DFT results

- spinel V2MgO4: r²SCAN+rVV10 density 4.34 g/cm3, energy relative to competing phases -6 meV per atom, crystal binding energy relative to isolated atoms 6.10 eV atom⁻¹ [lab value: density 4.31 g/cm³ (magnesiocoulsonite, spinel, natural mineral)]
- orthorhombic CoCsO2 (Fdd2, #43): hybrid DFT (HSE06) atomic volume 18 Å³/atom
- orthorhombic Os2Ba2Na3O12 (Pmm2, #25): DFT (r2SCAN) enthalpy of formation -1.7 eV atom⁻¹
- VCrB4 (P6/mmm): DFT (r2SCAN) K_0 254 GPa
- tetragonal AuTlBr3 (I4/mmm, #139): HSEsol atomic volume 31 Å³/atom
- rhombohedral Ho2B3F15 (R3c, #161): hybrid DFT (HSE06) enthalpy of formation -3.5 eV atom⁻¹
- monoclinic Co2Rb3O5 (Pm, #6): r²SCAN+U min(E_non-FM) − E_FM -263.3 meV per magnetic atom
- cubic Cs2SeBr6 (Fm-3m, #225): hybrid DFT (HSE06) computed band gap 2.5 eV